DFT results

NaSiO in #164
functional: rev-vdW-DF2
volumetric mass density: 2.38 g/cm3
formation energy with respect to competing phases: 182 meV atom⁻¹

NaPd$_{3}$H$_{2}$ in #139
functional: DFT (r2SCAN)
volumetric mass density: 8.35 g/cm3
formation energy with respect to competing phases: 39 meV atom⁻¹
cohesion energy: 3.17 eV/atom
total density of states (TDOS) at E$_{F}$: 0.43 per eV per atom

K$_{2}$TcH$_{9}$ in #189
functional: DFT (r2SCAN)
volumetric mass density: 2.13 g/cm3
formation energy with respect to competing phases: -69 meV atom⁻¹
cohesion energy: 2.70 eV/atom

Tl$_{2}$BiSbS$_{4}$ in #6
functional: DFT (r2SCAN)
volumetric mass density: 6.66 g/cm3
cohesion energy: 3.03 eV/atom

Li$_{2}$PtF in #194
functional: r²SCAN+rVV10
volumetric mass density: 8.85 g/cm3
formation energy with respect to competing phases: 49 meV atom⁻¹
cohesion energy: 4.41 eV/atom
total density of states (TDOS) at E$_{F}$: 0.14 per eV per atom

scandium monoselenide in #187
functional: DFT (r2SCAN)
volumetric mass density: 4.96 g/cm3
cohesion energy: 5.05 eV/atom
total density of states (TDOS) at E$_{F}$: 0.279 per eV per atom

calcium diantimonide in #63
functional: DFT (PBEsol)
volumetric mass density: 5.80 g/cm3
total density of states (TDOS) at E$_{F}$: 0.26 per eV per atom

GdMnOsH$_{6}$ in #216
functional: DFT (r2SCAN)
volumetric mass density: 8.15 g/cm3
formation energy with respect to competing phases: 41 meV atom⁻¹
cohesion energy: 3.61 eV/atom
total density of states (TDOS) at E$_{F}$: 0.24 per eV per atom